DFT (r2SCAN) run on InGa7N8 [Cm, monoclinic] finished: ⟨q_Bader⟩(In) = 1.57 e, ⟨q_Bader⟩(Ga) = 1.65 e, ⟨q_Bader⟩(N) = -1.64 e
r²SCAN+rVV10 run on AgCrTe2 [R3m, rhombohedral] finished: size of the spin moment per chromium atom with spin-orbit interaction included = 3.19 μ_B